{"compound": "CH₃CH₂CH₃* → CH₃CH₂CH₂* + H* on the Al-terminated Al₃Ta(110) surface", "method": "rev-vdW-DF2", "remark": "not checked against measurements", "reaction energy at infinite separation of the adsorbed species [eV]": 0.56}
{"compound": "hydroxylated monoclinic ZrO₂(1̄11) with 4.5 bridging OH nm⁻²", "system": "reaction [C4H8O]H* + Ru(EtCp)2 → [C4H8O]Ru(EtCp)* + EtCpH (Ru(EtCp)2 = bis(ethylcyclopentadienyl)ruthenium) at a full inhibitor layer of butanal (bound by butanal + H* → C4H9O*; 3.0 per nm²), less one molecule per cell,, simulation cell cross-section 1.33 nm²", "method": "r²SCAN+rVV10", "remark": "not checked against measurements; the separated products may be too high", "net reaction energy with reactants and products at infinite separation [eV]": 1.82}
{"compound": "reaction Mo(N(CH3)2)2* → Mo(N(CH3)2)* + N(CH3)2* on Si-terminated tetragonal MoSi2(112)", "method": "optB88-vdW//rev-vdW-DF2", "remark": "this method puts whole depositions too far uphill", "reaction energy at infinite separation of the adsorbed species [eV]": 0.26}
{"compound": "reaction Mo(N(CH3)2)4* + H* → Mo(N(CH3)2)3* + HN(CH3)2* on Mo(111)", "method": "rev-vdW-DF2", "remark": "this method puts whole depositions too far uphill", "reaction energy at infinite separation of the adsorbed species [eV]": -2.50}